Within rev-vdW-DF2, a layer of atomic F on the Si-terminated CoSi2(111) surface (10.1 F atoms/nm²) (remark: this method missed its lab check on pure metals; the thin clean slab is slightly more stable with its upper planes slid) is found to have a mean adsorption energy per F atom (F taken from gaseous HF minus ½ H2, negative if exothermic) of -1.16 eV.
the vapor-phase oxidative addition (OA) step RuCl₂(CO)₂ + Si₂H₆ → Ru(SiH₃)₂Cl₂(CO)₂ was studied in ωB97X-D3(BJ) (remark: a species has a lower, rearranged form; the path may end in a higher isomer of the product; a species is a high-lying triplet, not what would really form), where its entropy of reaction at 298 K and 1 bar equals -139.6 J/(mol K) and its ΔZPE_rxn equals 2.3 kJ mol⁻¹.
Within ωB97M-V//ωB97X-D3(BJ), the gas-phase dissociative electron attachment e⁻ + Co(SiH3)(CO)4 → Co(CO)4⁻ + SiH3 (remark: not checked against measurements; the double hybrid and the other functionals disagree) is found to have a thermochemical threshold E_th(0 K) of 0.03 eV.
HfO₂ with the monoclinic P21/c structure, Er acceptors on 6.25% of the cation sublattice, O-site vacancies (1.56%) providing charge compensation (fully relaxed Hf₃₀Er₂O₆₃ supercell, one special quasi-random structure) was studied in LDA (remark: not checked against measurements), where its shortest pseudocubic lattice parameter equals 5.082 Å, its intermediate pseudo-cubic cell parameter equals 5.146 Å and its longest edge of the pseudocubic cell equals 5.239 Å.
the reaction Mo(N(CH3)2)4* → Mo(CH3NCH2)(N(CH3)2)3* + H* on Si-terminated tetragonal MoSi2(112) precovered with 15.7 Si per nm² (surface cell area 1.65 nm²) was studied in optB88-vdW//rev-vdW-DF2 (remark: the same calculation in rev-vdW-DF2 missed its lab check on clean surfaces' barriers; the barrier may be too high, as the path starts above the reactants' lowest state; the layer rearranges into a lower form than its reference; the search may have missed a lower arrangement of the layer; the layer is metastable), where its transition-state energy referenced to the vapor-phase reactant equals -1.82 eV.
Within r2SCAN on r2SCAN+rVV10 geometries, a Pca2_1 Hf₀.₅Zr₀.₅O₂ (101) slab in vacuum (8 cation layers) (P ∥ c, alt. Hf/Zr planes, O swapped for NH on both sides, 3 per side per 37 Å²) (remark: not checked against measurements) is found to have an energy of the parent bulk crystal relative to the bulk monoclinic (P21/c) phase of 54.6 meV per cation.
Within r2SCAN+rVV10, a surface Rh atom (bonded to 9 Rh, and to Cl and Si of the adsorbate; 0.1 Å above the adsorbate-free surface's top heavy atom) beside reacted SiH2Cl2 (split into Cl2Si (on Rh) and 2 × H (on Rh)) on clean Rh(111) surface (adsorbate coverage of 1.01 per nm²) (remark: other products may be lower) is found to have a Rh-Rh bond length (min) of 2.65 Å, a max. Rh-Rh bond distance of 2.74 Å, a Rh–Cl bond length to the adsorbate of 2.52 Å and a Rh–Si bond length to the adsorbate of 2.74 Å.
Within optB88-vdW on rev-vdW-DF2 geometries, an ordered monolayer of the carboxylic acid C11H5F17O2 (R-COOH → RCOO* + ½ H2, R = 1H,1H,2H,2H-perfluorodecyl) on bare Ru(0001) surface (1-molecule cell, 2.27 molecules/nm²) (remark: this kind of calculation missed its lab check; such changes were mostly too negative; noisy by about 0.05 eV) is found to have a work function difference (coated minus uncoated) of -0.69 eV.
Within r2SCAN-D4//ωB97X-D3(BJ), the reactant complex of the gas-phase reaction Hf(CH3O)3Cp + Si(OH)(CH3)(OSiH3)2 → Hf(OSi(CH3)(OSiH3)2)(CH3O)2Cp + CH3OH (singlet; second reactant: a molecular model of a silanol beside a methyl; surface modeled: a low-k organosilicate) (remark: not checked against measurements) is found to have an enthalpy relative to the separated reactants at 298 K of -55.8 kJ mol⁻¹.
Within r2SCAN+rVV10, the etch step *TiF2 + HF(g) → *TiF2-F + H (on 1 F) (HF splitting its H-F bond) on fluorinated anatase TiO2(101), with 5.2 terminal F and 5.2 bridging F per nm² (1.16 nm² surface cell) (remark: not checked against measurements; other bonds change too; the product isn't quite the equation's) is found to have a reaction energy from separated reactants to product of -0.24 eV.
Within PBE0-D3(BJ), gaseous YCp2(NHMe) is found to have a shortest Y-C bond length (center to ligand) of 2.632 Å, a longest yttrium-carbon distance from centre to ligand of 2.642 Å, an Y-N bond length (central atom to ligand) of 2.149 Å, an intrinsic atomic orbital charge on the central Y of 1.24 e and a net Bader charge on the Y center of 1.99 e.
Within r2SCAN+rVV10, (0001)-oriented β-phase Si₃N₄ with surface densities of 6.0 F/nm² and 6.0 NH/nm², onto which 0.7 HF/nm² have then adsorbed (1.50 nm² surface cell) is found to have a Q_Bader (mean) of added H bound to 1 F of 0.75 e and an average H-F distance for added H with 1 bonded F neighbors of 0.937 Å.
A Zn atom (bonded to 4 O at 1.94 to 2.09 Å) in InGaZnO₄ quenched into the amorphous state at 3 K ps⁻¹ (defect-free, melt-quenched sample 7) was studied in LAK on r2SCAN geometries (remark: such values missed their lab check; a learned potential made the glass; the sign means little, as η is near 1), where its C_Q(⁶⁷Zn) equals 18.2 MHz.
Within r2SCAN+rVV10, adsorbed H₂ on fluorinated bixbyite-phase In₂O₃(111) with an F density of 10.1 nm⁻² (adsorbed without dissociation, 0.56/nm²) (remark: one of several forms of this termination) is found to have an adsorbate net charge from Bader analysis of 0.03 e and an adsorption-induced vacuum level shift of -0.08 eV.
Within HSE, CrP₂ (space group C2/m) (r²SCAN geometry, b < c < a setting) is found to have a ratio λ/⟨σ⟩ of mean free path to direction-averaged conductivity (constant λ) of 55.2 ×10⁻¹⁶ Ω m².
Within B2GP-PLYP-D3(BJ)//ωB97X-D3(BJ), the removal of NiPr₂ from gaseous InH₂(NiPr₂) to leave InH₂ (remark: not checked against measurements) is found to have a D_0 of 2.77 eV.
Within r²SCAN, interstitial Cl in RhAl (space group Pm-3m) (most stable site, Cl next to 2 Al and 4 Rh) is found to have a d_min(Cl-Al) of 2.10 Å, a d_min(Cl-Rh) of 2.20 Å and a Cl offset from the nearest ideal Al position of 1.61 Å.
Within r2SCAN+rVV10, the reaction Ge-O + HF → Ge-F + H-O of one molecule with one Ge-O bond in GeO₂ in non-crystalline form (at one 1.76 Å bond picked as typical, with the attacked Ge bonded to O at 1.74, O at 1.76, O at 1.76 and O at 1.77 Å, and the leaving O to 2 Ge at an angle of 126° to the bond) (remark: barely checked against measurements; a learned potential made the glass; probably about 0.2 eV too low, to judge by coupled cluster on molecules; the attacked bond doesn't fully break) is found to have a TS energy (relative to the isolated molecule and bare glass) of 0.34 eV and a transition-state energy above the molecule's lowest state beside the bond of 0.84 eV.
An ordered monolayer of the alkyne C14H26 (R-C≡CH → RCC* + ½ H2, R = dodecyl) on bare Mo(110) surface (1-molecule cell, 3.58 molecules/nm²) was studied in BEEF-vdW on rev-vdW-DF2 geometries (remark: not checked against measurements), where its ΔE_rxn per molecule (vs uncoated surface + gas, negative if favourable) equals -3.82 eV and its φ (uncoated substrate) equals 4.79 eV.
Within harmonic transition-state theory on r2SCAN+rVV10//rev-vdW-DF2, the reaction NO* → N* + O* on Si-terminated Mo3Si(110) (remark: the same calculation in rev-vdW-DF2 missed its lab check on barriers; the saddle has no imaginary mode on a rigid slab) is found to have a 200 °C forward rate constant, log10(k/s⁻¹) of 10.1, a 300 °C forward rate constant, log10(k/s⁻¹) of 10.4, a 400 °C forward rate constant, log10(k/s⁻¹) of 10.6 and a log10(k_rev/s⁻¹) at 300 °C, per site at unit coverages of -8.3.
Within GGA-PBEsol, calcium at an interstitial site (Caᵢ) in monoclinic HfO₂ (in the lowest-lying minimum on its diffusion path) (remark: a rival form or path lies close; not checked against measurements) is found to have a relaxation volume for q = +2, E_F at the VBM of 13.8 Å³ and a V_rel (q = +2, E_F = CBM) of 16.8 Å³.
Within ωB97M-V//PBE0-D3(BJ), the gas-phase reaction ZrMe(OMe)3 → Zr(OMe)3 + Me (remark: not checked against measurements) is found to have a BDE_298 of 301.5 kJ mol⁻¹, a reaction Gibbs free energy at 298 K and 1 bar of 252 kJ mol⁻¹, a reaction Gibbs free energy at 500 K and 1 bar of 218 kJ mol⁻¹ and a reaction Gibbs free energy at 700 K and 1 bar of 183 kJ mol⁻¹.
Within LAK ΔSCF on r2SCAN geometries, a W atom (bonded to 2 O at 2.02 to 2.20 Å and 7 W at 2.61 to 3.27 Å; in the electrode's outer plane) in a stack of amorphous Al₂O₃ film with W(110) top and bottom electrodes and 6.2 × 10¹⁴ cm⁻² of extra oxygen (remark: atoms' shifts narrowly missed their lab check; one small model of the interface; the stack has a lower, rebuilt form) is found to have a W 4f7/2 core-electron binding energy (CEBE) from the Fermi level, with one-line calibration to experiment of 31.56 eV and a W 4f core-level shift (CLS) with respect to the mean line inside the electrode of 0.36 eV.
Within non-spin-polarized r2SCAN+rVV10//rev-vdW-DF2, the reaction SiFI* → SiF* + I* on tetragonal WSi2(112) (remark: the same calculation in rev-vdW-DF2 missed its lab check; these minima needn't be the lowest) is found to have a forward activation energy from the local minimum immediately preceding the transition state of 0.035 eV and an E_TS − E(local minimum just after the TS) of 0.360 eV.